First-principles data

We ran GGA-PBE on Ag4Li4SO3 (space group Imm2) and found that its longitudinal speed of sound in a polycrystal is 3.781 km/s, its transverse speed of sound in a polycrystal is 1.533 km/s and its elastic Debye temperature is 206.1 K.
As measured, InN (P63mc) has a Debye temperature of 660 K (calorimetric, fit over narrow temperature range, heat capacity Debye fit). We ran r2SCAN meta-GGA on zinc-blende indium mononitride and found that its longitudinal speed of sound in a polycrystal is 5.570 km/s, its transverse speed of sound in a polycrystal is 2.822 km/s and its elastic Debye temperature is 376.7 K.
We ran GGA-PBEsol on zinc-blende SiGe (space group F-43m) and found that its longitudinal speed of sound in a polycrystal is 6.340 km/s, its transverse speed of sound in a polycrystal is 3.800 km/s and its elastic Debye temperature is 450.5 K.
When Al4InP3Sb2 (space group Cm) is calculated with PET-MAD-S 1.6 (machine-learned potential), the longitudinal speed of sound in a polycrystal is 5.397 km/s, the transverse speed of sound in a polycrystal is 3.034 km/s and the elastic Debye temperature is 344.4 K.
When CoAl3 (space group Pm-3m) is calculated with GGA-PBEsol, the longitudinal speed of sound in a polycrystal is 7.200 km/s, the transverse speed of sound in a polycrystal is 3.925 km/s and the elastic Debye temperature is 550.2 K.
We ran DFT-LDA on ordered CdAs1.5P0.5 (space group C2) and found that its longitudinal speed of sound in a polycrystal is 3.814 km/s, its transverse speed of sound in a polycrystal is 2.053 km/s and its elastic Debye temperature is 238.9 K.
As measured, AgBr (Fm-3m) has a longitudinal speed of sound of 3.06 km/s (low temperature, LA phonon velocity near zone centre) and a Debye temperature of 140 K (calorimetric). We ran GGA-PBE on rock-salt silver monobromide and found that its longitudinal speed of sound in a polycrystal is 2.836 km/s, its transverse speed of sound in a polycrystal is 1.173 km/s and its elastic Debye temperature is 135.4 K.
We ran EAM (force field) on NiMoWTi (space group F-43m) and found that its longitudinal speed of sound in a polycrystal is 5.254 km/s, its transverse speed of sound in a polycrystal is 2.672 km/s and its elastic Debye temperature is 359.2 K.
When Al5PSb2As2 (space group Cm) is calculated with PET-OMat-S (machine-learned potential), the longitudinal speed of sound in a polycrystal is 5.452 km/s, the transverse speed of sound in a polycrystal is 3.124 km/s and the elastic Debye temperature is 351.4 K.
In experiments on Sb (R-3m), the transverse speed of sound is 1.8 km/s (295 K) and the Debye temperature is 211 K (low-temperature value). In experiments on Sb (rhombohedral, R-3m), the longitudinal speed of sound is 3140 m/s (293 K). When elemental antimony (space group Im-3m) is calculated with PET-OMat-S (machine-learned potential), the longitudinal speed of sound in a polycrystal is 3.379 km/s, the transverse speed of sound in a polycrystal is 1.526 km/s and the elastic Debye temperature is 170.2 K.
When Y2CaTe2Se2 (space group P2/m) is calculated with GGA-PBEsol, the longitudinal speed of sound in a polycrystal is 3.859 km/s, the transverse speed of sound in a polycrystal is 2.280 km/s and the elastic Debye temperature is 240.7 K.
When RbBiO3 (space group Pm-3m) is calculated with MACE-MPA-0 (machine-learned potential), the longitudinal speed of sound in a polycrystal is 4.405 km/s, the transverse speed of sound in a polycrystal is 2.606 km/s and the elastic Debye temperature is 337.1 K.
We ran PET-OMat-S (machine-learned potential) on SnGe3Si8 (space group P1) and found that its longitudinal speed of sound in a polycrystal is 6.351 km/s, its transverse speed of sound in a polycrystal is 3.797 km/s and its elastic Debye temperature is 444.9 K.
We ran GGA-PBEsol on Th4O4SeS3 (space group I4mm) and found that its longitudinal speed of sound in a polycrystal is 5.047 km/s, its transverse speed of sound in a polycrystal is 2.728 km/s and its elastic Debye temperature is 348.2 K.
Experiment gives Si (Fd-3m) a longitudinal speed of sound of 8.4 km/s (298 K), a transverse speed of sound of 5.34 km/s and a Debye temperature of 640 K (diamond, 300 K). We ran PET-OMat-S (machine-learned potential) on diamond cubic Si (space group Fd-3m) and found that its longitudinal speed of sound in a polycrystal is 8.528 km/s, its transverse speed of sound in a polycrystal is 5.119 km/s and its elastic Debye temperature is 616.7 K.
When Sc4CN3 (space group Pm-3m) is calculated with r2SCAN+D3(BJ), the longitudinal speed of sound in a polycrystal is 9.744 km/s, the transverse speed of sound in a polycrystal is 5.907 km/s and the elastic Debye temperature is 859.2 K.
When ordered Sn0.2Si0.7Ge0.1 (space group Cm) is calculated with MACE-MPA-0 (machine-learned potential), the longitudinal speed of sound in a polycrystal is 5.778 km/s, the transverse speed of sound in a polycrystal is 3.049 km/s and the elastic Debye temperature is 355.3 K.
We ran PBE+D3(BJ) on TeSe11 (space group C2) and found that its longitudinal speed of sound in a polycrystal is 3.146 km/s, its transverse speed of sound in a polycrystal is 1.864 km/s and its elastic Debye temperature is 210.2 K.
Measurements on Nb (Im-3m) find a longitudinal speed of sound of 4.92 km/s (polycrystal, 293 K), a transverse speed of sound of 2.039 km/s (bcc, polycrystal, textured, <110> along BD) and a Debye temperature of 276 K (bcc). We ran PET-OMAD-S (machine-learned potential) on body-centered cubic columbium and found that its longitudinal speed of sound in a polycrystal is 4.486 km/s, its transverse speed of sound in a polycrystal is 1.589 km/s and its elastic Debye temperature is 206.8 K.
When ordered Ba0.25Sr0.75S (space group Pm-3m) is calculated with GGA-PBE, the longitudinal speed of sound in a polycrystal is 4.816 km/s, the transverse speed of sound in a polycrystal is 2.826 km/s and the elastic Debye temperature is 302.3 K.
We ran GGA-PBEsol on GaAl3SbAs3 (space group Pm) and found that its longitudinal speed of sound in a polycrystal is 5.158 km/s, its transverse speed of sound in a polycrystal is 2.891 km/s and its elastic Debye temperature is 330.5 K.
As measured, Mg2Si (Fm-3m) has a Debye temperature of 398 K. We ran PET-MAD-S 1.6 (machine-learned potential) on Mg2Si (space group Fm-3m) and found that its longitudinal speed of sound in a polycrystal is 7.951 km/s, its transverse speed of sound in a polycrystal is 4.957 km/s and its elastic Debye temperature is 588.1 K.
When Mg3Pb2SnSe6 (space group C2/m) is calculated with GGA-PBE, the longitudinal speed of sound in a polycrystal is 3.923 km/s, the transverse speed of sound in a polycrystal is 2.182 km/s and the elastic Debye temperature is 247.0 K.
When In4AlGa3P4As4 (space group P1) is calculated with PET-OMat-S (machine-learned potential), the longitudinal speed of sound in a polycrystal is 4.768 km/s, the transverse speed of sound in a polycrystal is 2.714 km/s and the elastic Debye temperature is 307.2 K.
We ran GGA-PBEsol on Ca3MgSe4 (space group Pm-3m) and found that its longitudinal speed of sound in a polycrystal is 5.077 km/s, its transverse speed of sound in a polycrystal is 3.002 km/s and its elastic Debye temperature is 342.1 K.
We ran GGA-PBEsol on ZnMg2CdTe4 (space group Pm) and found that its longitudinal speed of sound in a polycrystal is 3.500 km/s, its transverse speed of sound in a polycrystal is 1.697 km/s and its elastic Debye temperature is 178.6 K.
When Al12P9SbAs2 (space group Cm) is calculated with SevenNet-0 (machine-learned potential), the longitudinal speed of sound in a polycrystal is 6.742 km/s, the transverse speed of sound in a polycrystal is 3.468 km/s and the elastic Debye temperature is 414.1 K.
When Al6N4AsP (space group Cm) is calculated with GGA-PBE, the longitudinal speed of sound in a polycrystal is 8.428 km/s, the transverse speed of sound in a polycrystal is 4.795 km/s and the elastic Debye temperature is 665.4 K.
We ran GGA-PBEsol on cubic perovskite cesium metaniobate and found that its longitudinal speed of sound in a polycrystal is 7.163 km/s, its transverse speed of sound in a polycrystal is 4.236 km/s and its elastic Debye temperature is 582.8 K.
We ran GGA-PBEsol on AlGaIn4N6 (space group Cm) and found that its longitudinal speed of sound in a polycrystal is 6.209 km/s, its transverse speed of sound in a polycrystal is 3.312 km/s and its elastic Debye temperature is 459.8 K.
We ran GGA-PBE on SrBaF2Cl2 (space group Imma) and found that its longitudinal speed of sound in a polycrystal is 4.039 km/s, its transverse speed of sound in a polycrystal is 2.116 km/s and its elastic Debye temperature is 250.4 K.
When PbTe (Fm-3m) is measured, the longitudinal speed of sound is 2910 m/s (300 K, ultrasonic pulse-echo), the transverse speed of sound is 1600 m/s (NaCl type) and the Debye temperature is 125 K (cubic, single crystal). We ran GGA-PBEsol on rock-salt PbTe (space group Fm-3m) and found that its longitudinal speed of sound in a polycrystal is 3.153 km/s, its transverse speed of sound in a polycrystal is 1.813 km/s and its elastic Debye temperature is 186.2 K.